First-principles data

Formula	Space group	System	Theory	Remark	Result	observed
MgCd2Zn2Se5	I-4m2	-	LAK	doubtful: it includes the strain energy of another functional's geometry	E_f -0.96 eV atom⁻¹	-
Sc3Hf2AlRh6	Immm	biaxially strained by -2.4% in the (010) plane	HSE	-	density of states within about 0.4 eV of the Fermi energy 0.355 states/eV per atom; strain energy per atom -0.920 meV per atom; mean biaxial stress (tension positive) 0.525 GPa	-
MgInGa4S8	F-43m	-3% uniaxial strain along [111]	r²SCAN	-	unit-cell edge length a 10.36 Å; ρ 4.037 g/cm³; average nearest-neighbour interatomic distance 2.443 Å; shortest Ga–neighbor distance in the first coordination shell 2.449 Å; largest Ga–ligand distance in the first coordination shell 2.532 Å; mean transverse strain ε_trans 0.895 %	-
Ti2Ru3RhAl2	I-4m2	-	r²SCAN	-	phonon-induced electrical resistivity parallel to the basal plane at 300 K 20.29 μΩ·cm; c-axis ρe-ph at 300 K 14.09 μΩ·cm; λep 0.273; 300 K electron mean free path 9.130 nm	-
Ag4NiAu	P4/mmm	-	LDA	-	E_f 0.06 eV atom⁻¹	-
Mg3Sc4Ir	P4/mmm	-	SevenNet-l3i5 (machine-learned potential)	-	bulk modulus 46 GPa	-
La3ZnGa2	P4/mmm	-	r²SCAN	-	volume 26.8 Å^3/atom	-
LaAuSn	P63mc	+2% (0001) biaxial strain, out-of-plane dimension fixed	GGA-PBEsol	doubtful: the average over energy may be far from the value at the Fermi level itself, and can even change the other way	density of states within about 0.2 eV of the Fermi energy 0.225 states/eV per atom	-
InAsO2	R-3m	-	r2SCAN-L	-	density of states within about 0.2 eV of the Fermi energy 0.152 states/eV per atom; avg. Fermi velocity vF 10.31 10⁵ m/s	-
Ti4Ru	I4/m	-	r²SCAN	-	ρ 6.065 g/cm³; average nearest-neighbour interatomic distance 2.628 Å; unit-cell edge length a 7.206 Å; lattice parameter c 3.085 Å; Ti-site bond length averaged over the 12 nearest neighbours 2.876 Å	-
Ti3In	Fmmm	-	HISS	-	volume 17.8 Å^3/atom	-
ScNi4Al	Cmmm	-	GGA-PBEsol	-	density of states within about 0.4 eV of the Fermi energy 0.687 states/eV per atom	-
ReB	Pnma	-	r²SCAN	without LO-TO splitting	highest optical phonon frequency at Γ 732 1/cm	-
HfTeSe	C2/m	under an applied pressure of 2 GPa	SCAN+rVV10	-	density of states within about 0.2 eV of the Fermi energy 0.102 states/eV per atom	-
ZrNbSi	Ima2	-	r²SCAN	-	λep 0.382; 300 K electron mean free path 5.494 nm	-
Cu3Au-type VPt3	-	+1% uniaxial deformation along [111]	r2SCAN+SOC	doubtful	net magnetic moment μ 0.34 μB per atom	unstrained VPt3 (Cu3Au type, Pm-3m): saturation moment per atom = 0.0253 μB (atomically ordered)